Simulation summary

According to PBEsol, ErTlSe2 (space group R-3m) has a softest optical mode frequency at q = 0 (negative if unstable) of 46.03 cm⁻¹.
According to PBEsol, antiperovskite Cr3PtN (NM calculation) has a mean density of states in a window of roughly ±0.4 eV centred on E_F of 1.252 states/eV per atom and an energy relative to the FM-initialized state of 1.11 meV per Cr atom.
According to PBEsol, orthorhombic C1 Pb1 Si1 Sn1 (space group Pmm2) (remark: doubtful) has a mean Fermi speed of 7.453 10⁵ m/s.
According to HSE06@PBE, AlBNP (space group P-6m2) has a calculated minimum direct energy gap of 1.589 eV.
According to PBEsol, orthorhombic Mo1 Si4 W1 (space group Cmme) ((010) biaxial strain, ε = -1%) has a longest W bond length in the first coordination shell of 2.627 Å and an out-of-plane strain ε_⊥ for the (010) orientation of 0.392 %.
At the LDA (VWN) level, CdI2-type hafnium(IV) sulfide shows a calculated E_g of 0.66 eV. Experimentally, it has a band gap of 1.9 eV.
At the LDA level, WMoS2Te2 (space group P-6m2) (+1.6% biaxial strain in the (0001) plane) shows a cell volume per atom of 20.8 Å^3/atom.
According to PBE, A-type dipraseodymium trioxide ((10-10) biaxial strain, ε = -1%) has a magnetic moment of 0.80 μ_B/atom.